Computed values

formula	system	theory	remark	isotropic value of the ⁶⁷Zn hyperfine A tensor [MHz]	principal ⁶⁷Zn hyperfine coupling constant of smallest magnitude [MHz]	⁶⁷Zn hyperfine tensor eigenvalue of second-largest magnitude [MHz]	principal ⁶⁷Zn HFCC (largest in magnitude) [MHz]
amorphous Ga-Zn oxide (Ga:Zn = 2:1)	Zn atom (neighbours O at 1.92, 1.96, 1.97 and 1.99 Å; H at 1.77 Å; nearest metal Ga at 2.91 Å; 1.77 Å from the defect) at an O vacancy holding two H (charge +1; as two H on metals; the missing O was bonded to 2 Ga and 2 Zn; nearest metals Ga at 2.2 Å, Zn at 2.4 Å, Ga at 2.4 Å, Zn at 2.6 Å and Ga at 3.6 Å)	HSE06 on r2SCAN geometries	a learned potential made the glass; the isotropic part lacks core polarization; this form is never the stable one in HSE06	-36.6	-22.3	-36.6	-51.0
amorphous InGaZnO4	Zn atom (neighbours O at 1.96, 2.00, 2.01 and 2.07 Å; nearest metal In at 2.95 Å; 2.26 Å from the defect) at an O vacancy holding one H (charge 0; as H on metal; the missing O was bonded to 2 In, 1 Ga and 1 Zn; nearest metals Ga at 2.1 Å, In at 2.2 Å, Zn at 2.3 Å, In at 2.3 Å and Zn at 3.3 Å)	LAK on r2SCAN geometries	not checked against measurements; a learned potential made the glass; the structure isn't a minimum in HSE06; it may ionize in a larger cell; the isotropic part lacks core polarization; this form is never the stable one in HSE06	17.3	13.4	14.5	23.9
amorphous indium-zinc oxide (1:3 In:Zn)	Zn atom (neighbours O at 1.91, 1.92 and 2.00 Å; nearest metal Zn at 3.00 Å; 2.01 Å from the defect) at an O vacancy (charge +1; the missing O was bonded to 1 In and 3 Zn; nearest metals Zn at 1.9 Å, Zn at 2.0 Å, Zn at 2.4 Å, In at 2.6 Å and Zn at 3.1 Å)	LAK on r2SCAN geometries	not checked against measurements; a learned potential made the glass; it may ionize in a larger cell; the isotropic part lacks core polarization; this form is never the stable one in HSE06	129	120	123	144
amorphous Ga-Zn oxide (Ga:Zn = 1:2)	Zn atom (neighbours O at 1.90, 1.91, 1.92 and 2.43 Å; nearest metal Ga at 2.96 Å; 4.39 Å from the defect) at an O vacancy (charge +1; the missing O was bonded to 3 Ga; nearest metals Ga at 1.6 Å, Ga at 1.9 Å, Ga at 2.4 Å, Zn at 3.5 Å and Zn at 3.7 Å)	LAK on r2SCAN geometries	not checked against measurements; a learned potential made the glass; the isotropic part lacks core polarization; this form is never the stable one in HSE06	7.5	6.6	7.2	8.7
amorphous In-Ga-Zn-O (In:Ga:Zn = 1:3:6)	Zn atom (neighbours O at 1.90, 1.97 and 1.98 Å; nearest metal Ga at 2.79 Å; 1.99 Å from the defect) at an O vacancy (charge +1; the missing O was bonded to 1 Ga and 3 Zn; nearest metals Ga at 1.6 Å, Zn at 2.0 Å, Zn at 2.0 Å, Zn at 2.6 Å and Zn at 3.5 Å)	r2SCAN	not checked against measurements; a learned potential made the glass; the isotropic part lacks core polarization; this form is never the stable one in HSE06	76.8	65.5	73.6	91.4
amorphous In-Ga-Zn oxide (In:Ga:Zn = 1:4:1)	Zn atom (neighbours O at 1.89, 1.92 and 2.11 Å; nearest metal Ga at 3.00 Å; 2.21 Å from the defect) at an O vacancy holding one H (charge 0; as H on metal; the missing O was bonded to 2 Ga and 1 Zn; nearest metals Ga at 1.7 Å, Ga at 2.0 Å, Zn at 2.2 Å, Ga at 3.3 Å and Ga at 3.3 Å)	HSE06 on r2SCAN geometries	not checked against measurements; a learned potential made the glass; it may ionize in a larger cell; the isotropic part lacks core polarization; this form is never the stable one in HSE06	77.7	72.0	76.3	84.8
amorphous In-Ga-Zn-O (In:Ga:Zn = 1:2:1)	Zn atom (neighbours O at 1.84, 1.91 and 1.99 Å; nearest metal Ga at 2.73 Å; 2.0 Å from the defect) at an O vacancy (charge +1; the missing O was bonded to 1 In, 1 Ga and 1 Zn; nearest metals In at 1.9 Å, Zn at 2.0 Å, Ga at 2.6 Å, Ga at 3.7 Å and Ga at 3.9 Å)	HSE06 on r2SCAN geometries	not checked against measurements; a learned potential made the glass; the isotropic part lacks core polarization; this form is never the stable one in HSE06	-14.4	-8.4	-13.5	-21.3
amorphous In-Ga-Zn-O (In:Ga:Zn = 5:1:6)	Zn atom (neighbours O at 1.86, 1.95 and 1.98 Å; H at 1.75 Å; nearest metal Zn at 2.60 Å; 1.75 Å from the defect) at an O vacancy holding one H (charge 0; as H on metal; the missing O was bonded to 2 In and 2 Zn; nearest metals Zn at 1.9 Å, Zn at 2.1 Å, In at 2.1 Å, In at 2.3 Å and In at 3.7 Å)	HSE06 on r2SCAN geometries	not checked against measurements; a learned potential made the glass; the isotropic part lacks core polarization; this form is never the stable one in HSE06	5.6	1.2	-1.7	17.5
amorphous In-Ga-Zn-O (In:Ga:Zn = 1:3:2)	Zn atom (neighbours O at 1.90, 1.94, 2.00 and 2.03 Å; nearest metal Ga at 2.87 Å; 4.66 Å from the defect) at an O vacancy (charge +1; the missing O was bonded to 3 Ga; nearest metals Ga at 1.7 Å, Ga at 1.8 Å, Ga at 1.9 Å, Zn at 3.5 Å and Zn at 3.5 Å)	r2SCAN	not checked against measurements; a learned potential made the glass; the isotropic part lacks core polarization; this form is never the stable one in HSE06	18.1	17.0	17.6	19.8
amorphous In-Zn oxide (In:Zn = 1:2)	Zn atom (neighbours O at 1.90, 1.96 and 1.99 Å; nearest metal Zn at 2.79 Å; 1.69 Å from the defect) at an O vacancy (charge +1; the missing O was bonded to 1 In and 3 Zn; nearest metals Zn at 1.7 Å, In at 1.8 Å, Zn at 2.2 Å, Zn at 2.7 Å and In at 3.2 Å)	r2SCAN	not checked against measurements; a learned potential made the glass; it may ionize in a larger cell; the isotropic part lacks core polarization; this form is never the stable one in HSE06	194	184	188	209
amorphous In-Ga-Zn-O (In:Ga:Zn = 2:1:2)	Zn atom (neighbours O at 2.03, 2.05, 2.06 and 2.09 Å; nearest metal In at 2.97 Å; 2.15 Å from the defect) at an O vacancy (charge +1; the missing O was bonded to 2 Ga and 1 Zn; nearest metals Ga at 1.6 Å, Zn at 2.2 Å, Ga at 2.7 Å, Zn at 2.9 Å and Ga at 3.4 Å)	r2SCAN	not checked against measurements; a learned potential made the glass; the isotropic part lacks core polarization; this form is never the stable one in HSE06	38.4	33.1	36.4	45.7
amorphous In-Ga-Zn-O (In:Ga:Zn = 1:1:2)	Zn atom (neighbours O at 1.90, 1.92, 1.94 and 2.05 Å; nearest metal Zn at 3.01 Å; 5.85 Å from the defect) at interstitial H (charge 0; as H on metal; nearest metals Zn at 1.7 Å, In at 1.8 Å, Zn at 2.7 Å, Ga at 3.3 Å and In at 3.4 Å)	HSE06 on r2SCAN geometries	a learned potential made the glass; the structure isn't a minimum in HSE06; the isotropic part lacks core polarization; this form is never the stable one in HSE06	-14.9	-10.7	-15.8	-18.0